Relaxed structures from a DFT study of these cases:
- a 2-atom Zn cluster on Co(0001)
- a single Zn adatom on Co(0001)
- a 3-atom Zn cluster on Co(0001)
- a 4-atom Zn cluster on Co(0001)
- a 5-atom Zn cluster on Co(0001)
- a 6-atom Zn cluster on Co(0001)

They can include metastable forms and reference structures, such as a clean host or a free molecule. Learned potentials proposed many of the starting structures, and made any amorphous part.

A slab (Co64Zn3, net moment 117 μB), relaxed in r2SCAN+rVV10 with the first 32 atoms held:
67
Lattice="9.8556 0 0 4.9278 8.5352 0 0 0 24.5" pbc="T T F"
Co 0 0 2
Co 2.464 0 2
Co 4.928 0 2
Co 7.392 0 2
Co 1.232 2.134 2
Co 3.695 2.134 2
Co 6.16 2.134 2
Co 8.623 2.134 2
Co 2.464 4.268 2
Co 4.928 4.268 2
Co 7.392 4.268 2
Co 9.855 4.268 2
Co 3.695 6.402 2
Co 6.16 6.402 2
Co 8.623 6.402 2
Co 11.087 6.402 2
Co 2.464 1.422 4.003
Co 4.928 1.422 4.003
Co 7.392 1.422 4.003
Co 9.855 1.422 4.003
Co 3.695 3.556 4.003
Co 6.16 3.556 4.003
Co 8.623 3.556 4.003
Co 11.087 3.556 4.003
Co 4.928 5.691 4.003
Co 7.392 5.691 4.003
Co 9.855 5.691 4.003
Co 12.32 5.691 4.003
Co 6.16 7.824 4.003
Co 8.623 7.824 4.003
Co 11.087 7.824 4.003
Co 13.552 7.824 4.003
Co 2.463 0.001 6.07
Co 4.929 0.001 6.07
Co 1.234 2.136 6.072
Co 3.696 2.135 6.069
Co 6.158 2.136 6.072
Co 8.624 2.134 6.065
Co 4.93 4.267 6.079
Co 7.388 4.268 6.072
Co 9.859 4.268 6.072
Co 12.318 4.267 6.079
Co 6.159 6.401 6.069
Co 8.624 6.4 6.07
Co 11.088 6.401 6.069
Co 13.552 6.404 6.079
Co 4.927 8.532 6.072
Co 12.321 8.532 6.072
Co 2.461 1.425 7.995
Co 4.931 1.425 7.995
Co 7.38 1.416 8.003
Co 9.868 1.415 8.002
Co 6.173 3.549 8.02
Co 11.074 3.549 8.02
Co 3.696 3.556 7.999
Co 8.624 3.571 8.001
Co 4.928 5.69 7.999
Co 7.392 5.686 7.995
Co 9.856 5.686 7.995
Co 12.319 5.69 7.999
Co 6.157 7.826 7.995
Co 8.624 7.824 7.99
Co 11.091 7.826 7.995
Co 13.551 7.84 8.021
Zn 8.623 2.132 9.979
Zn 8.687 2.268 12.397
Zn 8.821 2.505 15.008

A slab (Co64Zn4, net moment 110.9 μB), relaxed in RPBE with the first 32 atoms held:
68
Lattice="10.0624 0 0 5.0312 8.7143 0 0 0 25.014" pbc="T T F"
Co 0 0 2.042
Co 2.516 0 2.042
Co 5.031 0 2.042
Co 7.547 0 2.042
Co 1.258 2.179 2.042
Co 3.773 2.179 2.042
Co 6.289 2.179 2.042
Co 8.804 2.179 2.042
Co 2.516 4.357 2.042
Co 5.031 4.357 2.042
Co 7.547 4.357 2.042
Co 10.062 4.357 2.042
Co 3.773 6.536 2.042
Co 6.289 6.536 2.042
Co 8.804 6.536 2.042
Co 11.32 6.536 2.042
Co 2.516 1.452 4.087
Co 5.031 1.452 4.087
Co 7.547 1.452 4.087
Co 10.062 1.452 4.087
Co 3.773 3.631 4.087
Co 6.289 3.631 4.087
Co 8.804 3.631 4.087
Co 11.32 3.631 4.087
Co 5.031 5.81 4.087
Co 7.547 5.81 4.087
Co 10.062 5.81 4.087
Co 12.578 5.81 4.087
Co 6.289 7.988 4.087
Co 8.804 7.988 4.087
Co 11.32 7.988 4.087
Co 13.836 7.988 4.087
Co 2.512 0.003 6.169
Co 5.033 0.001 6.173
Co 7.549 0.001 6.175
Co 10.061 0.005 6.169
Co 1.259 2.18 6.185
Co 3.774 2.178 6.181
Co 6.288 2.181 6.176
Co 8.809 2.175 6.168
Co 2.516 4.358 6.181
Co 5.033 4.358 6.175
Co 7.548 4.356 6.172
Co 10.063 4.352 6.169
Co 3.775 6.534 6.176
Co 6.289 6.538 6.172
Co 8.805 6.536 6.178
Co 11.322 6.537 6.173
Co 2.512 1.449 8.149
Co 5.042 1.459 8.149
Co 7.565 1.47 8.145
Co 3.776 3.632 8.133
Co 6.294 3.626 8.148
Co 8.804 3.614 8.139
Co 11.315 3.63 8.149
Co 5.029 5.817 8.148
Co 7.508 5.787 8.147
Co 10.088 5.785 8.133
Co 12.589 5.815 8.149
Co 6.274 7.997 8.139
Co 8.796 8.023 8.133
Co 11.318 7.986 8.148
Co 13.86 7.995 8.146
Co 10.06 1.451 8.156
Zn 8.842 4.985 10.219
Zn 7.479 7.342 10.219
Zn 12.495 8.677 10.202
Zn 10.167 7.322 10.276

A slab (Co64Zn4, net moment 110.9 μB), relaxed in RPBE with the first 32 atoms held:
68
Lattice="10.0624 0 0 5.0312 8.7143 0 0 0 25.014" pbc="T T F"
Co 0 0 2.042
Co 2.516 0 2.042
Co 5.031 0 2.042
Co 7.547 0 2.042
Co 1.258 2.179 2.042
Co 3.773 2.179 2.042
Co 6.289 2.179 2.042
Co 8.804 2.179 2.042
Co 2.516 4.357 2.042
Co 5.031 4.357 2.042
Co 7.547 4.357 2.042
Co 10.062 4.357 2.042
Co 3.773 6.536 2.042
Co 6.289 6.536 2.042
Co 8.804 6.536 2.042
Co 11.32 6.536 2.042
Co 2.516 1.452 4.087
Co 5.031 1.452 4.087
Co 7.547 1.452 4.087
Co 10.062 1.452 4.087
Co 3.773 3.631 4.087
Co 6.289 3.631 4.087
Co 8.804 3.631 4.087
Co 11.32 3.631 4.087
Co 5.031 5.81 4.087
Co 7.547 5.81 4.087
Co 10.062 5.81 4.087
Co 12.578 5.81 4.087
Co 6.289 7.988 4.087
Co 8.804 7.988 4.087
Co 11.32 7.988 4.087
Co 13.836 7.988 4.087
Co 0.004 0.002 6.167
Co 2.517 0.001 6.179
Co 5.035 0.002 6.18
Co 7.544 0.004 6.169
Co 1.258 2.176 6.17
Co 3.774 2.172 6.173
Co 6.291 2.174 6.169
Co 8.803 2.178 6.173
Co 2.517 4.358 6.173
Co 5.032 4.361 6.171
Co 7.55 4.36 6.167
Co 10.06 4.359 6.17
Co 3.777 6.535 6.171
Co 6.296 6.54 6.174
Co 8.806 6.536 6.179
Co 11.315 6.54 6.173
Co 10.048 1.433 8.143
Co 2.51 1.451 8.142
Co 5.038 1.459 8.148
Co 3.783 3.601 8.135
Co 6.308 3.621 8.14
Co 8.78 3.629 8.143
Co 5.068 5.831 8.143
Co 7.549 5.803 8.148
Co 10.059 5.805 8.143
Co 12.557 5.833 8.135
Co 6.284 7.993 8.148
Co 8.807 7.99 8.133
Co 11.33 7.99 8.148
Co 13.836 8.01 8.14
Co 7.553 1.456 8.152
Co 11.32 3.631 8.154
Zn 10.126 2.942 10.197
Zn 5.096 4.275 10.223
Zn 13.797 6.633 10.223
Zn 12.466 4.293 10.28

A slab (Co64Zn4, net moment 111 μB), relaxed in RPBE with the first 32 atoms held:
68
Lattice="10.0624 0 0 5.0312 8.7143 0 0 0 25.014" pbc="T T F"
Co 0 0 2.042
Co 2.516 0 2.042
Co 5.031 0 2.042
Co 7.547 0 2.042
Co 1.258 2.179 2.042
Co 3.773 2.179 2.042
Co 6.289 2.179 2.042
Co 8.804 2.179 2.042
Co 2.516 4.357 2.042
Co 5.031 4.357 2.042
Co 7.547 4.357 2.042
Co 10.062 4.357 2.042
Co 3.773 6.536 2.042
Co 6.289 6.536 2.042
Co 8.804 6.536 2.042
Co 11.32 6.536 2.042
Co 2.516 1.452 4.087
Co 5.031 1.452 4.087
Co 7.547 1.452 4.087
Co 10.062 1.452 4.087
Co 3.773 3.631 4.087
Co 6.289 3.631 4.087
Co 8.804 3.631 4.087
Co 11.32 3.631 4.087
Co 5.031 5.81 4.087
Co 7.547 5.81 4.087
Co 10.062 5.81 4.087
Co 12.578 5.81 4.087
Co 6.289 7.988 4.087
Co 8.804 7.988 4.087
Co 11.32 7.988 4.087
Co 13.836 7.988 4.087
Co 2.514 0 6.179
Co 5.027 -0.001 6.176
Co 7.546 0 6.17
Co 1.258 2.181 6.171
Co 3.771 2.182 6.174
Co 6.284 2.179 6.169
Co 8.805 2.18 6.171
Co 2.515 4.354 6.183
Co 5.028 4.356 6.169
Co 7.546 4.353 6.183
Co 10.067 4.357 6.166
Co 6.293 6.534 6.176
Co 8.798 6.534 6.179
Co 11.321 6.537 6.164
Co 13.83 6.543 6.169
Co 5.033 8.71 6.176
Co 5.029 1.449 8.136
Co 7.534 1.449 8.136
Co 10.078 1.435 8.143
Co 2.513 1.452 8.132
Co 6.274 3.614 8.143
Co 8.837 3.624 8.147
Co 5 5.825 8.129
Co 10.085 5.824 8.131
Co 12.579 5.815 8.137
Co 8.806 7.982 8.149
Co 11.322 7.991 8.134
Co 3.783 3.64 8.151
Co 11.319 3.631 8.151
Co 7.54 5.823 8.183
Co 6.285 7.982 8.153
Co 13.836 8.003 8.162
Zn 8.795 2.093 10.234
Zn 6.07 5.189 10.246
Zn 8.915 5.158 10.234
Zn 7.383 3.582 11.759

A slab (Co64Zn4, net moment 111 μB), relaxed in RPBE with the first 32 atoms held:
68
Lattice="10.0624 0 0 5.0312 8.7143 0 0 0 25.014" pbc="T T F"
Co 0 0 2.042
Co 2.516 0 2.042
Co 5.031 0 2.042
Co 7.547 0 2.042
Co 1.258 2.179 2.042
Co 3.773 2.179 2.042
Co 6.289 2.179 2.042
Co 8.804 2.179 2.042
Co 2.516 4.357 2.042
Co 5.031 4.357 2.042
Co 7.547 4.357 2.042
Co 10.062 4.357 2.042
Co 3.773 6.536 2.042
Co 6.289 6.536 2.042
Co 8.804 6.536 2.042
Co 11.32 6.536 2.042
Co 2.516 1.452 4.087
Co 5.031 1.452 4.087
Co 7.547 1.452 4.087
Co 10.062 1.452 4.087
Co 3.773 3.631 4.087
Co 6.289 3.631 4.087
Co 8.804 3.631 4.087
Co 11.32 3.631 4.087
Co 5.031 5.81 4.087
Co 7.547 5.81 4.087
Co 10.062 5.81 4.087
Co 12.578 5.81 4.087
Co 6.289 7.988 4.087
Co 8.804 7.988 4.087
Co 11.32 7.988 4.087
Co 13.836 7.988 4.087
Co 5.034 0 6.177
Co 7.556 0.006 6.195
Co 10.06 0.002 6.177
Co 3.773 2.172 6.163
Co 6.295 2.169 6.173
Co 8.806 2.175 6.176
Co 11.316 2.176 6.18
Co 5.031 4.357 6.161
Co 7.542 4.357 6.175
Co 10.063 4.361 6.162
Co 12.572 4.361 6.163
Co 6.287 6.531 6.175
Co 8.802 6.534 6.18
Co 11.322 6.538 6.177
Co 13.83 6.546 6.173
Co 7.55 8.713 6.163
Co 2.515 1.452 8.132
Co 5.031 1.453 8.149
Co 3.738 3.61 8.116
Co 6.262 3.617 8.138
Co 8.839 3.641 8.126
Co 11.32 3.631 8.132
Co 5.005 5.794 8.138
Co 10.062 5.812 8.138
Co 12.579 5.809 8.149
Co 6.315 8.011 8.128
Co 8.807 7.986 8.138
Co 11.334 7.996 8.139
Co 7.56 1.466 8.182
Co 10.061 1.451 8.166
Co 7.553 5.812 8.162
Co 13.852 7.994 8.181
Zn 7.614 3.36 10.241
Zn 4.886 4.274 10.215
Zn 5.412 7.114 10.239
Zn 6.801 5.407 11.64

A slab (Co64Zn4, net moment 115.3 μB), relaxed in r2SCAN+rVV10 with the first 32 atoms held:
68
Lattice="9.8556 0 0 4.9278 8.5352 0 0 0 24.5" pbc="T T F"
Co 0 0 2
Co 2.464 0 2
Co 4.928 0 2
Co 7.392 0 2
Co 1.232 2.134 2
Co 3.695 2.134 2
Co 6.16 2.134 2
Co 8.623 2.134 2
Co 2.464 4.268 2
Co 4.928 4.268 2
Co 7.392 4.268 2
Co 9.855 4.268 2
Co 3.695 6.402 2
Co 6.16 6.402 2
Co 8.623 6.402 2
Co 11.087 6.402 2
Co 2.464 1.422 4.003
Co 4.928 1.422 4.003
Co 7.392 1.422 4.003
Co 9.855 1.422 4.003
Co 3.695 3.556 4.003
Co 6.16 3.556 4.003
Co 8.623 3.556 4.003
Co 11.087 3.556 4.003
Co 4.928 5.691 4.003
Co 7.392 5.691 4.003
Co 9.855 5.691 4.003
Co 12.32 5.691 4.003
Co 6.16 7.824 4.003
Co 8.623 7.824 4.003
Co 11.087 7.824 4.003
Co 13.552 7.824 4.003
Co 2.456 0.005 6.063
Co 4.933 0.005 6.063
Co 7.393 0.001 6.071
Co 9.853 0.006 6.068
Co 1.235 2.135 6.084
Co 3.696 2.133 6.077
Co 6.158 2.135 6.076
Co 8.628 2.129 6.067
Co 2.463 4.268 6.077
Co 4.929 4.268 6.072
Co 7.39 4.261 6.068
Co 9.856 4.259 6.063
Co 3.696 6.4 6.076
Co 6.153 6.404 6.068
Co 8.621 6.4 6.061
Co 11.094 6.403 6.063
Co 2.457 1.411 8.012
Co 4.94 1.422 8.01
Co 7.415 1.438 8.011
Co 9.846 1.417 8.017
Co 8.622 3.54 8.012
Co 3.699 3.558 7.99
Co 6.17 3.55 8.011
Co 11.074 3.556 8.012
Co 4.928 5.702 8.011
Co 7.36 5.672 8
Co 9.875 5.671 7.979
Co 12.325 5.7 8.01
Co 6.144 7.831 8.012
Co 11.074 7.816 8.003
Co 13.575 7.837 8.012
Co 8.616 7.85 7.98
Zn 8.668 4.934 10.011
Zn 7.373 7.172 10.012
Zn 12.187 8.467 9.999
Zn 9.948 7.166 10.076

A slab (Co64Zn4, net moment 115.7 μB), relaxed in r2SCAN+rVV10 with the first 32 atoms held:
68
Lattice="9.8556 0 0 4.9278 8.5352 0 0 0 24.5" pbc="T T F"
Co 0 0 2
Co 2.464 0 2
Co 4.928 0 2
Co 7.392 0 2
Co 1.232 2.134 2
Co 3.695 2.134 2
Co 6.16 2.134 2
Co 8.623 2.134 2
Co 2.464 4.268 2
Co 4.928 4.268 2
Co 7.392 4.268 2
Co 9.855 4.268 2
Co 3.695 6.402 2
Co 6.16 6.402 2
Co 8.623 6.402 2
Co 11.087 6.402 2
Co 2.464 1.422 4.003
Co 4.928 1.422 4.003
Co 7.392 1.422 4.003
Co 9.855 1.422 4.003
Co 3.695 3.556 4.003
Co 6.16 3.556 4.003
Co 8.623 3.556 4.003
Co 11.087 3.556 4.003
Co 4.928 5.691 4.003
Co 7.392 5.691 4.003
Co 9.855 5.691 4.003
Co 12.32 5.691 4.003
Co 6.16 7.824 4.003
Co 8.623 7.824 4.003
Co 11.087 7.824 4.003
Co 13.552 7.824 4.003
Co 2.465 0.001 6.084
Co 4.922 0.003 6.084
Co 7.386 -0.001 6.071
Co 1.234 2.134 6.068
Co 3.695 2.13 6.083
Co 6.157 2.128 6.075
Co 8.624 2.124 6.061
Co 2.47 4.266 6.071
Co 4.924 4.268 6.062
Co 7.385 4.272 6.083
Co 9.863 4.27 6.061
Co 6.158 6.403 6.067
Co 8.625 6.407 6.074
Co 11.086 6.407 6.067
Co 13.539 6.408 6.054
Co 4.932 8.528 6.07
Co 2.45 1.431 8.019
Co 4.934 1.425 8.02
Co 7.405 1.414 8.023
Co 9.861 1.393 8.004
Co 6.123 3.545 8.021
Co 8.64 3.545 7.974
Co 3.697 3.57 8.009
Co 11.112 3.568 8.014
Co 4.895 5.708 7.986
Co 7.389 5.728 8.025
Co 9.869 5.685 8.013
Co 12.315 5.693 7.993
Co 6.148 7.81 8.014
Co 8.629 7.82 8.019
Co 11.092 7.82 7.998
Co 13.547 7.826 7.995
Zn 9.895 2.806 10.008
Zn 6.027 5.067 10.014
Zn 7.283 2.827 10.076
Zn 8.6 5.071 10.072

A slab (Co64Zn5, net moment 110.6 μB), relaxed in RPBE with the first 32 atoms held:
69
Lattice="10.0624 0 0 5.0312 8.7143 0 0 0 25.014" pbc="T T F"
Co 0 0 2.042
Co 2.516 0 2.042
Co 5.031 0 2.042
Co 7.547 0 2.042
Co 1.258 2.179 2.042
Co 3.773 2.179 2.042
Co 6.289 2.179 2.042
Co 8.804 2.179 2.042
Co 2.516 4.357 2.042
Co 5.031 4.357 2.042
Co 7.547 4.357 2.042
Co 10.062 4.357 2.042
Co 3.773 6.536 2.042
Co 6.289 6.536 2.042
Co 8.804 6.536 2.042
Co 11.32 6.536 2.042
Co 2.516 1.452 4.087
Co 5.031 1.452 4.087
Co 7.547 1.452 4.087
Co 10.062 1.452 4.087
Co 3.773 3.631 4.087
Co 6.289 3.631 4.087
Co 8.804 3.631 4.087
Co 11.32 3.631 4.087
Co 5.031 5.81 4.087
Co 7.547 5.81 4.087
Co 10.062 5.81 4.087
Co 12.578 5.81 4.087
Co 6.289 7.988 4.087
Co 8.804 7.988 4.087
Co 11.32 7.988 4.087
Co 13.836 7.988 4.087
Co 0.003 0.002 6.184
Co 2.515 0.002 6.184
Co 1.259 2.178 6.184
Co 3.774 2.179 6.174
Co 6.29 2.166 6.155
Co 8.806 2.179 6.174
Co 5.026 4.362 6.174
Co 7.554 4.362 6.175
Co 10.067 4.356 6.169
Co 12.576 4.356 6.169
Co 3.774 6.538 6.166
Co 6.29 6.536 6.181
Co 8.806 6.538 6.166
Co 11.321 6.546 6.151
Co 10.059 8.712 6.171
Co 12.584 8.712 6.171
Co 5.03 1.437 8.14
Co 7.55 1.437 8.14
Co 6.29 3.602 8.106
Co 10.089 5.826 8.12
Co 12.553 5.826 8.121
Co 11.321 7.996 8.131
Co 2.521 1.452 8.154
Co 10.059 1.452 8.154
Co 3.734 3.613 8.159
Co 8.846 3.614 8.159
Co 11.321 3.65 8.166
Co 5.032 5.84 8.159
Co 7.548 5.84 8.16
Co 6.29 7.995 8.156
Co 8.812 7.98 8.151
Co 13.831 7.98 8.151
Zn 3.645 5.194 10.213
Zn 8.935 5.193 10.213
Zn 4.942 2.852 10.253
Zn 7.638 2.852 10.253
Zn 6.29 5.3 10.325

A slab (Co64Zn5, net moment 110.5 μB), relaxed in RPBE with the first 32 atoms held:
69
Lattice="10.0624 0 0 5.0312 8.7143 0 0 0 25.014" pbc="T T F"
Co 0 0 2.042
Co 2.516 0 2.042
Co 5.031 0 2.042
Co 7.547 0 2.042
Co 1.258 2.179 2.042
Co 3.773 2.179 2.042
Co 6.289 2.179 2.042
Co 8.804 2.179 2.042
Co 2.516 4.357 2.042
Co 5.031 4.357 2.042
Co 7.547 4.357 2.042
Co 10.062 4.357 2.042
Co 3.773 6.536 2.042
Co 6.289 6.536 2.042
Co 8.804 6.536 2.042
Co 11.32 6.536 2.042
Co 2.516 1.452 4.087
Co 5.031 1.452 4.087
Co 7.547 1.452 4.087
Co 10.062 1.452 4.087
Co 3.773 3.631 4.087
Co 6.289 3.631 4.087
Co 8.804 3.631 4.087
Co 11.32 3.631 4.087
Co 5.031 5.81 4.087
Co 7.547 5.81 4.087
Co 10.062 5.81 4.087
Co 12.578 5.81 4.087
Co 6.289 7.988 4.087
Co 8.804 7.988 4.087
Co 11.32 7.988 4.087
Co 13.836 7.988 4.087
Co 0.001 0.002 6.191
Co 2.513 0.004 6.183
Co 7.552 0.004 6.182
Co 1.257 2.175 6.179
Co 3.772 2.173 6.166
Co 6.292 2.173 6.166
Co 8.807 2.175 6.179
Co 5.032 4.369 6.156
Co 7.552 4.359 6.171
Co 10.063 4.357 6.172
Co 12.575 4.359 6.171
Co 3.781 6.541 6.183
Co 6.283 6.542 6.182
Co 8.794 6.537 6.171
Co 11.332 6.537 6.17
Co 10.063 8.713 6.164
Co 5.032 1.444 8.133
Co 3.807 3.615 8.121
Co 6.257 3.615 8.121
Co 7.505 5.823 8.149
Co 10.063 5.834 8.102
Co 12.62 5.823 8.149
Co 11.32 8.013 8.15
Co 2.526 1.464 8.155
Co 7.538 1.465 8.156
Co 10.063 1.456 8.153
Co 8.799 3.606 8.157
Co 11.328 3.606 8.157
Co 5.032 5.796 8.167
Co 6.296 7.993 8.159
Co 8.807 8.012 8.152
Co 13.83 7.993 8.159
Zn 2.644 4.249 10.213
Zn 7.419 4.244 10.212
Zn 11.411 6.591 10.25
Zn 10.063 4.12 10.321
Zn 8.711 6.585 10.251

A slab (Co64Zn5, net moment 110.9 μB), relaxed in RPBE with the first 32 atoms held:
69
Lattice="10.0624 0 0 5.0312 8.7143 0 0 0 25.014" pbc="T T F"
Co 0 0 2.042
Co 2.516 0 2.042
Co 5.031 0 2.042
Co 7.547 0 2.042
Co 1.258 2.179 2.042
Co 3.773 2.179 2.042
Co 6.289 2.179 2.042
Co 8.804 2.179 2.042
Co 2.516 4.357 2.042
Co 5.031 4.357 2.042
Co 7.547 4.357 2.042
Co 10.062 4.357 2.042
Co 3.773 6.536 2.042
Co 6.289 6.536 2.042
Co 8.804 6.536 2.042
Co 11.32 6.536 2.042
Co 2.516 1.452 4.087
Co 5.031 1.452 4.087
Co 7.547 1.452 4.087
Co 10.062 1.452 4.087
Co 3.773 3.631 4.087
Co 6.289 3.631 4.087
Co 8.804 3.631 4.087
Co 11.32 3.631 4.087
Co 5.031 5.81 4.087
Co 7.547 5.81 4.087
Co 10.062 5.81 4.087
Co 12.578 5.81 4.087
Co 6.289 7.988 4.087
Co 8.804 7.988 4.087
Co 11.32 7.988 4.087
Co 13.836 7.988 4.087
Co 5.029 0.006 6.172
Co 7.552 0 6.168
Co 10.061 0.003 6.188
Co 1.258 2.173 6.166
Co 3.775 2.187 6.179
Co 6.29 2.18 6.181
Co 8.809 2.176 6.167
Co 5.026 4.355 6.179
Co 7.542 4.359 6.172
Co 10.059 4.36 6.174
Co 12.575 4.36 6.178
Co 3.78 6.541 6.166
Co 6.299 6.537 6.168
Co 8.809 6.535 6.181
Co 11.318 6.54 6.175
Co 7.552 8.708 6.168
Co 2.524 1.419 8.13
Co 7.551 1.451 8.131
Co 8.773 3.616 8.131
Co 11.309 3.605 8.141
Co 5.066 5.821 8.13
Co 12.595 5.834 8.141
Co 6.297 7.985 8.136
Co 11.318 8.025 8.131
Co 5.024 1.456 8.158
Co 10.065 1.459 8.159
Co 3.781 3.628 8.192
Co 6.283 3.638 8.158
Co 7.558 5.8 8.156
Co 10.065 5.809 8.175
Co 8.819 7.986 8.156
Co 13.833 7.984 8.159
Zn 2.493 2.731 10.244
Zn 9.93 4.244 10.242
Zn 3.914 5.192 10.244
Zn 11.354 6.708 10.242
Zn 11.954 4.718 11.793

A slab (Co64Zn5, net moment 115.3 μB), relaxed in r2SCAN+rVV10 with the first 32 atoms held:
69
Lattice="9.8556 0 0 4.9278 8.5352 0 0 0 24.5" pbc="T T F"
Co 0 0 2
Co 2.464 0 2
Co 4.928 0 2
Co 7.392 0 2
Co 1.232 2.134 2
Co 3.695 2.134 2
Co 6.16 2.134 2
Co 8.623 2.134 2
Co 2.464 4.268 2
Co 4.928 4.268 2
Co 7.392 4.268 2
Co 9.855 4.268 2
Co 3.695 6.402 2
Co 6.16 6.402 2
Co 8.623 6.402 2
Co 11.087 6.402 2
Co 2.464 1.422 4.003
Co 4.928 1.422 4.003
Co 7.392 1.422 4.003
Co 9.855 1.422 4.003
Co 3.695 3.556 4.003
Co 6.16 3.556 4.003
Co 8.623 3.556 4.003
Co 11.087 3.556 4.003
Co 4.928 5.691 4.003
Co 7.392 5.691 4.003
Co 9.855 5.691 4.003
Co 12.32 5.691 4.003
Co 6.16 7.824 4.003
Co 8.623 7.824 4.003
Co 11.087 7.824 4.003
Co 13.552 7.824 4.003
Co 6.16 2.115 6.048
Co 11.088 6.415 6.047
Co 0.004 0 6.087
Co 2.461 0 6.087
Co 1.233 2.131 6.088
Co 3.696 2.13 6.074
Co 8.625 2.13 6.074
Co 4.912 4.272 6.065
Co 7.408 4.273 6.065
Co 9.863 4.264 6.069
Co 12.313 4.264 6.069
Co 3.697 6.403 6.066
Co 6.16 6.405 6.076
Co 8.624 6.403 6.066
Co 9.848 8.531 6.072
Co 12.328 8.531 6.072
Co 6.16 3.533 7.942
Co 2.47 1.422 8.02
Co 4.937 1.408 8.011
Co 7.384 1.408 8.012
Co 9.85 1.422 8.02
Co 3.659 3.541 8.024
Co 8.662 3.541 8.024
Co 11.088 3.58 8.033
Co 4.935 5.709 8.021
Co 7.385 5.709 8.021
Co 9.887 5.704 7.989
Co 12.289 5.704 7.989
Co 6.16 7.826 8.021
Co 8.638 7.808 8.016
Co 11.088 7.824 7.995
Co 13.538 7.808 8.016
Zn 3.603 5.08 10.012
Zn 8.718 5.08 10.012
Zn 4.875 2.841 10.054
Zn 7.446 2.841 10.054
Zn 6.16 5.151 10.139

A slab (Co64Zn5, net moment 115.6 μB), relaxed in r2SCAN+rVV10 with the first 32 atoms held:
69
Lattice="9.8556 0 0 4.9278 8.5352 0 0 0 24.5" pbc="T T F"
Co 0 0 2
Co 2.464 0 2
Co 4.928 0 2
Co 7.392 0 2
Co 1.232 2.134 2
Co 3.695 2.134 2
Co 6.16 2.134 2
Co 8.623 2.134 2
Co 2.464 4.268 2
Co 4.928 4.268 2
Co 7.392 4.268 2
Co 9.855 4.268 2
Co 3.695 6.402 2
Co 6.16 6.402 2
Co 8.623 6.402 2
Co 11.087 6.402 2
Co 2.464 1.422 4.003
Co 4.928 1.422 4.003
Co 7.392 1.422 4.003
Co 9.855 1.422 4.003
Co 3.695 3.556 4.003
Co 6.16 3.556 4.003
Co 8.623 3.556 4.003
Co 11.087 3.556 4.003
Co 4.928 5.691 4.003
Co 7.392 5.691 4.003
Co 9.855 5.691 4.003
Co 12.32 5.691 4.003
Co 6.16 7.824 4.003
Co 8.623 7.824 4.003
Co 11.087 7.824 4.003
Co 13.552 7.824 4.003
Co 4.923 0.009 6.072
Co 9.852 0.003 6.09
Co 1.229 2.127 6.067
Co 3.696 2.14 6.079
Co 6.161 2.134 6.083
Co 8.629 2.13 6.067
Co 2.465 4.268 6.078
Co 4.923 4.266 6.079
Co 7.383 4.268 6.072
Co 9.848 4.27 6.069
Co 3.701 6.408 6.067
Co 6.173 6.404 6.067
Co 8.628 6.4 6.087
Co 11.083 6.408 6.069
Co 7.397 8.523 6.067
Co 12.326 8.534 6.067
Co 2.469 1.388 7.993
Co 4.919 1.427 8.025
Co 7.392 1.423 7.994
Co 9.865 1.431 8.029
Co 8.591 3.542 7.997
Co 11.074 3.536 7.996
Co 6.152 3.563 8.025
Co 4.961 5.705 7.994
Co 7.403 5.681 8.021
Co 9.859 5.689 8.035
Co 12.331 5.713 7.996
Co 6.169 7.82 8.001
Co 8.638 7.821 8.021
Co 13.55 7.813 8.029
Co 11.085 7.86 7.997
Co 3.704 3.553 8.06
Zn 2.432 2.693 10.037
Zn 9.735 4.165 10.043
Zn 3.812 5.084 10.037
Zn 11.117 6.558 10.043
Zn 11.703 4.623 11.471

A slab (Co64Zn6, net moment 110.4 μB), relaxed in RPBE with the first 32 atoms held:
70
Lattice="10.0624 0 0 5.0312 8.7143 0 0 0 25.014" pbc="T T F"
Co 0 0 2.042
Co 2.516 0 2.042
Co 5.031 0 2.042
Co 7.547 0 2.042
Co 1.258 2.179 2.042
Co 3.773 2.179 2.042
Co 6.289 2.179 2.042
Co 8.804 2.179 2.042
Co 2.516 4.357 2.042
Co 5.031 4.357 2.042
Co 7.547 4.357 2.042
Co 10.062 4.357 2.042
Co 3.773 6.536 2.042
Co 6.289 6.536 2.042
Co 8.804 6.536 2.042
Co 11.32 6.536 2.042
Co 2.516 1.452 4.087
Co 5.031 1.452 4.087
Co 7.547 1.452 4.087
Co 10.062 1.452 4.087
Co 3.773 3.631 4.087
Co 6.289 3.631 4.087
Co 8.804 3.631 4.087
Co 11.32 3.631 4.087
Co 5.031 5.81 4.087
Co 7.547 5.81 4.087
Co 10.062 5.81 4.087
Co 12.578 5.81 4.087
Co 6.289 7.988 4.087
Co 8.804 7.988 4.087
Co 11.32 7.988 4.087
Co 13.836 7.988 4.087
Co 10.063 4.358 6.147
Co 0.001 0 6.186
Co 2.517 0.001 6.182
Co 7.546 0.001 6.182
Co 3.762 2.185 6.169
Co 6.301 2.186 6.168
Co 8.809 2.177 6.171
Co 11.317 2.177 6.171
Co 5.032 4.356 6.182
Co 7.548 4.361 6.171
Co 12.578 4.361 6.171
Co 3.775 6.537 6.186
Co 6.289 6.537 6.186
Co 8.802 6.534 6.172
Co 11.324 6.534 6.171
Co 10.063 8.701 6.169
Co 5.032 1.453 8.095
Co 8.828 3.644 8.122
Co 11.298 3.644 8.122
Co 10.063 5.784 8.122
Co 2.489 1.435 8.156
Co 7.575 1.435 8.156
Co 10.063 1.471 8.168
Co 3.776 3.664 8.156
Co 6.287 3.664 8.156
Co 5.032 5.816 8.155
Co 7.563 5.801 8.169
Co 12.563 5.801 8.168
Co 6.285 7.986 8.155
Co 8.776 7.974 8.156
Co 11.35 7.974 8.156
Co 13.841 7.986 8.155
Zn 2.385 2.982 10.209
Zn 7.678 2.982 10.208
Zn 10.063 7.11 10.209
Zn 3.64 0.65 10.305
Zn 6.424 0.65 10.306
Zn 5.032 3.06 10.306
